Simulation summary

La₂O₂(O₂) in C2/m, No. 12 (300 K) was studied in r2SCAN, where its four-phonon percentage of the total scattering rate of heat-carrying phonons equals 12.
Within r²SCAN+U, MnSeO₄·H₂O in C2/c, No. 15 (300 K) is found to have a four-phonon percentage of the total scattering rate of heat-carrying phonons of 15 and an off-diagonal contribution to lattice thermal conductivity in percent of 15.
Within r²SCAN+U, PbFeGe₃O₇(OH)₂·H₂O in P2₁/m, No. 11 (300 K) is found to have a four-phonon percentage of the total scattering rate of heat-carrying phonons of 8 and an off-diagonal contribution to lattice thermal conductivity in percent of 19.
rubidium vanadyl phosphate (RbVO(PO₄)) in P2₁2₁2₁, No. 19 (300 K) was studied in r²SCAN+U, where its four-phonon percentage of the total scattering rate of heat-carrying phonons equals 7 and its off-diagonal contribution to lattice thermal conductivity in percent equals 18.
Within r2SCAN, SbB3O6 in C2 (at 300 K) is found to have a four-phonon percentage of the total scattering rate of heat-carrying phonons of 6 and an off-diagonal contribution to lattice thermal conductivity in percent of 3.
Within r²SCAN+U, CuNiP2O7 in C2 (at 300 K) is found to have a four-phonon percentage of the total scattering rate of heat-carrying phonons of 31.
Within r2SCAN, barium carbonate (BaCO₃) in R3m, No. 160 (300 K) is found to have a four-phonon percentage of the total scattering rate of heat-carrying phonons of 11 and an off-diagonal contribution to lattice thermal conductivity in percent of 3.
Within r2SCAN, CoZr₆Cl₁₅ in Im3̄m, No. 229 (300 K) is found to have a four-phonon percentage of the total scattering rate of heat-carrying phonons of 7 and an off-diagonal contribution to lattice thermal conductivity in percent of 9.
sodium metaphosphate (NaPO₃) in P1̄, No. 2 (300 K) was studied in r2SCAN, where its four-phonon percentage of the total scattering rate of heat-carrying phonons equals 10 and its off-diagonal contribution to lattice thermal conductivity in percent equals 23.